DFT results

O-doped Cu Σ11(113) grain boundary (interstitial site 1, 2-fold cell); DFT (r2SCAN); per-defect segregation energy: -0.66 eV; grain boundary energy: -0.14 J m-2; excess free volume: 0.426 Å
a Σ9(221) grain boundary in W with S for its tight atom, in a 2-fold cell; DFT (r2SCAN); per-defect segregation energy: -3.40 eV; grain boundary energy: 2.10 J m-2; excess free volume: 0.463 Å; specific resistance γ_R: 1.430 fΩ m²
(11-22) grain boundary of ruthenium whose interstitial holes 2 and 3 are both filled by C; r2SCAN (our DFT code, on a learned potential's structure, coarse mesh); per-defect segregation energy: -0.89 eV; grain boundary energy: -0.42 J m-2
a Σ5(210) grain boundary in Cu with C in hole 3, in a 2-fold cell; PET-MAD (a learned potential); per-defect segregation energy: -0.7 eV; grain boundary energy: 0.58 J m-2; excess free volume: 0.423 Å
a Σ13(510) grain boundary in Mo with C for its tight atom; r2SCAN (our DFT code, on a learned potential's structure, mesh ang: 32); per-defect segregation energy: -1.39 eV; grain boundary energy: 1.08 J m-2
Σ9(114) tungsten bicrystal with oxygen occupying grain-boundary interstice 1; r2SCAN (our DFT code, on a learned potential's structure, mesh ang: 24); per-defect segregation energy: -2.28 eV
Σ5 (310) boundary in molybdenum containing a substitutional sulfur impurity at the expanded site; PET-MAD (a learned potential, grain ang: 20, relaxed ang: 14); per-defect segregation energy: -2.16 eV; excess free volume: 0.984 Å
Σ27(115) grain boundary in Co with substitutional P at the tight site; r2SCAN (VASP, cutoff ev: 450, mesh ang: 32); per-defect segregation energy: -0.55 eV